Computed values

Q: What does PBEsol on HSE06 geometries give for a N$_\text{O}$-N$_\text{O}$ pair in rock-salt MgO (charge +1, spin 1/2, about D2h symmetry, nucleus: O with 6 Mg at 2.05 to 2.19 Å, 2.78 Å from the atom with the most spin, mean of 4 alike) (remark: this charge is never the stable one; the sign means little, as η is near 1)?
A: The electric quadrupole interaction constant eQV_zz/h of O-17 is 1.16 MHz.

Task: estimate the r²SCAN on HSE06 geometries result for Be$_\text{Al}$ in α-Al$_{2}$O$_{3}$ (#167) (charge 0, spin 1/2, about C1 symmetry, nucleus: O with 4 Al at 1.87 to 2.03 Å, 2.46 Å from the atom with the most spin).
Answer: electric quadrupole interaction constant eQV_zz/h of O-17 -1.02 MHz and Voronoi spin population of the atom 0.152 electrons

Task: estimate the r²SCAN on HSE06 geometries result for Ge on Zr's site next to interstitial F in monoclinic ZrO2 (P21/c) (charge 0, spin 1/2, about C1 symmetry, nucleus: O with 3 Zr at 2.04 to 2.11 Å, 4.58 Å from the atom with the most spin) (remark: a lower, rearranged state exists).
Answer: electric quadrupole interaction constant eQV_zz/h of O-17 -0.68 MHz and Voronoi spin population of the atom 0.023 electrons

Q: What does r²SCAN on HSE06 geometries give for Y on Hf's site next to Zr on Hf's site in monoclinic HfO2 (P21/c) (charge 0, spin 1/2, about C1 symmetry, nucleus: O with 3 Hf at 2.04 to 2.16 Å, 2.74 Å from the atom with the most spin)?
A: The electric quadrupole interaction constant eQV_zz/h of O-17 is -1.51 MHz and the Voronoi spin population of the atom is 0.085 electrons.

Task: estimate the r²SCAN on HSE06 geometries result for Ti on Hf's site next to Y on Zr's site in HfZrO4 (Pc) (polar orthorhombic phase, Hf and Zr in alternate (001) planes, charge 0, spin 1/2, about C1 symmetry, nucleus: O with 1 Ti at 1.93 Å, 1 Zr at 2.29 Å and 1 Hf at 2.46 Å, 2.23 Å from the atom with the most spin) (remark: a lower, rearranged state exists).
Answer: electric quadrupole interaction constant eQV_zz/h of O-17 -6.70 MHz and Voronoi spin population of the atom 0.469 electrons

Task: estimate the r²SCAN on HSE06 geometries result for Sn on Ga's site next to a vacancy of Ga in β-Ga2O3 (C2/m) (charge 0, spin 1, on the Ga site with 4 O at a mean 1.84 Å and the Ga site with 4 O at a mean 1.84 Å, about C2h symmetry, nucleus: O with 2 Ga at 1.98 Å, with the most spin, mean of 2 alike).
Answer: electric quadrupole interaction constant eQV_zz/h of O-17 -14.1 MHz and Voronoi spin population of the atom 0.903 electrons

Q: What does r²SCAN on HSE06 geometries give for a Ga$_\text{Si}$-As$_\text{Si}$ pair in α-quartz SiO$_{2}$ (charge +1, spin 1/2, about C1 symmetry, nucleus: O with 2 Si at 1.59 to 1.64 Å, 2.54 Å from the atom with the most spin) (remark: HSE06, which gave the structure, may spread the hole too far)?
A: The electric quadrupole interaction constant eQV_zz/h of O-17 is -4.74 MHz and the Voronoi spin population of the atom is 0.072 electrons.